First-principles data

LuNi3Cu2 (space group R3m), (0001) surface, no spin by r2SCAN => surface energy 1.92 J/m²
LuHfN2(0 0 1) (space group I41/amd) by r2SCAN => surface energy 1.57 J/m²